MgBeHg₂Te₄ in #121 was studied in HSE06 (remark: without LO-TO splitting), where its highest zone-center phonon frequency equals 414 cm-1.
NaIn₂GaI₄ in #10 (+0.75% uniaxial deformation along [001]) was studied in r²SCAN (remark: without LO-TO splitting), where its highest zone-center phonon frequency equals 125 cm-1.